Calculated properties

[ωB97X-D3(BJ)] the transition state of the gas-phase ligand exchange SnH2(CH3)2 + BH3 → SnH3(CH3) + BH2CH3, singlet path: B-C distance (forming bond) = 2.01 Å, B-C Mayer bond order (forming bond) = 0.46
[ωB97X-D3(BJ)] gaseous BMe2Ph⁺, doublet, cation of: dimethyl(phenyl)borane: B-C distance (center to ligand) = 1.566 Å, smallest C-B-C angle = 118 degrees, largest C-B-C angle = 124 degrees